Calculated properties

We ran PBEsol on the cubic MgNi2Al(110) surface (#225) (slab thickness = 10.3 Å) and found that its surface energy σ is 1.5 J/m^2.

We ran HISS+SOC on the orthorhombic In2GaAl2As5(010) surface (#44) (slab thickness = 8.3 Å) and found that its theoretical energy gap is 1.9 eV.

When tetragonal La2RhCo3As4 (#115) is calculated with LDA (remark: doubtful: it includes the strain energy of another functional's geometry), the formation energy is -0.9 eV per atom.

We ran HSE06 on the tetragonal Y3AgZn2(110) surface (#123) (slab thickness = 10.0 Å) and found that its theoretical energy gap is 0.0 eV.